{"formula": "α-SnO", "case": "tantalum in an interstitial position", "xc": "HSE06 hybrid DFT", "nearest-neighbor Ta-O distance (charge state +3) [Å]": 1.93, "nearest-neighbor Ta-O distance (charge state +2) [Å]": 1.94, "nearest-neighbor Ta-O distance (charge state +1) [Å]": 1.96, "nearest-neighbor Ta-O distance (charge state 0) [Å]": 1.97}
{"formula": "ZnInGaO4", "sg": "R3m", "case": "tantalum in an interstitial position", "xc": "HSE06 hybrid DFT", "remark": "the guest may have taken a host atom's site; this charge state isn't settled", "nearest-neighbor Ta-O distance (charge state +5) [Å]": 1.93}
{"formula": "cubic Y2O3", "sg": "Ia-3", "case": "interstitial Ta", "xc": "HSE06 hybrid DFT", "nearest-neighbor Ta-O distance (charge state +5) [Å]": 1.97, "nearest-neighbor Ta-O distance (charge state +4) [Å]": 2.03, "nearest-neighbor Ta-O distance (charge state +3) [Å]": 2.12, "nearest-neighbor Ta-O distance (charge state +2) [Å]": 2.21, "nearest-neighbor Ta-O distance (charge state +1) [Å]": 2.24, "nearest-neighbor Ta-O distance (charge state 0) [Å]": 2.28}
{"formula": "rhombohedral YOF", "sg": "R-3m", "case": "interstitial Ta", "xc": "DD-RSH-CAM", "nearest-neighbor Ta-O distance (charge state +5) [Å]": 1.96, "nearest-neighbor Ta-O distance (charge state +3) [Å]": 2.18, "nearest-neighbor Ta-O distance (charge state +2) [Å]": 2.23, "nearest-neighbor Ta-O distance (charge state +1) [Å]": 2.26}
{"formula": "α-Ga2O3", "sg": "R-3c", "case": "Ta on Ga's site", "xc": "DD-RSH-CAM", "nearest-neighbor Ta-O distance (charge state +2) [Å]": 1.90, "magnitude of the Ta displacement from its lattice site for defect charge +2 [Å]": 0.02, "nearest-neighbor Ta-O distance (charge state +1) [Å]": 1.92, "magnitude of the Ta displacement from its lattice site for defect charge +1 [Å]": 0.05}
{"formula": "Si2ON2", "sg": "Cmc2_1", "case": "tantalum in an interstitial position", "xc": "HSE06 hybrid DFT", "nearest-neighbor Ta-O distance (charge state -2) [Å]": 1.89, "nearest-neighbor Ta-N distance (charge state -3) [Å]": 2.24}
{"formula": "alpha-quartz GeO2", "sg": "P3_121", "case": "substitutional tantalum impurity at the germanium site", "xc": "DD-RSH-CAM", "nearest-neighbor Ta-O distance (charge state +1) [Å]": 1.82, "magnitude of the Ta displacement from its lattice site for defect charge +1 [Å]": 0.06, "nearest-neighbor Ta-O distance (charge state -1) [Å]": 1.85, "magnitude of the Ta displacement from its lattice site for defect charge -1 [Å]": 0.44}
{"formula": "HfO2", "sg": "P4_2/nmc", "case": "substitutional tantalum impurity at the hafnium site", "xc": "r2SCAN meta-GGA", "remark": "this charge state isn't settled", "nearest-neighbor Ta-O distance (charge state -3) [Å]": 2.10, "magnitude of the Ta displacement from its lattice site for defect charge -3 [Å]": 0.48}